Calculated properties

Within r²SCAN+rVV10 with HSE06 band edges, CoGe(100) on BeSiN2(120) (remark: this method failed a lab check: a barrier's change between two metals on one substrate) is found to have a Schottky barrier to the conduction band of 3.53 eV and a Schottky barrier to the valence band of 2.97 eV. Within r²SCAN+rVV10 with HSE06 band edges, the BaO-terminated BaSnO3(001) (cubic perovskite type)–Sn(100) interface is found to have a Schottky barrier to the conduction band of -0.541 eV. Fm-3m NdSe(100) on P63/mmc SrAgP(10-14), fit 2 was studied in r²SCAN+rVV10 with HSE06 band edges (remark: this method failed a lab check: a barrier's change between two metals on one substrate; 4f levels left out), where its Schottky barrier to the conduction band equals 0.729 eV and its Schottky barrier to the valence band equals 0.214 eV. Within r²SCAN+rVV10 with HSE06 band edges, Fm-3m Ag(100) on Fd-3m CoCr2O4(100) (remark: this method failed a lab check: a barrier's change between two metals on one substrate) is found to have a Schottky barrier to the conduction band of 1.69 eV and a Schottky barrier to the valence band of 2.17 eV. Rh2P(111) on GdNbO4(22-1) was studied in r²SCAN+rVV10 with HSE06 band edges (remark: this method failed a lab check: a barrier's change between two metals on one substrate; 4f levels left out), where its Schottky barrier to the conduction band equals 1.36 eV and its Schottky barrier to the valence band equals 3.82 eV. Within r²SCAN with HSE06 band edges, AlAs(110) covered by YSi (remark: this method failed a lab check: a barrier's change between two contacts on one III–V crystal; this method failed a lab check: a barrier's change between two nitrides or other such compounds on Si or Ge) is found to have a Schottky barrier to the conduction band of 0.587 eV and a Schottky barrier to the valence band of 1.41 eV. Al(111) on MgSiAs2(100), lattice match 4 was studied in r²SCAN+rVV10 with HSE06 band edges (remark: this method failed a lab check: a barrier's change between two metals on one substrate), where its Schottky barrier to the conduction band equals 0.762 eV and its Schottky barrier to the valence band equals 0.995 eV. Pt(111) on ferroelectric orthorhombic ZrO2(110) was studied in r²SCAN+rVV10 with HSE06 band edges (remark: this method failed a lab check: a barrier's change between two metals on one substrate), where its Schottky barrier to the conduction band equals 2.73 eV and its Schottky barrier to the valence band equals 2.77 eV.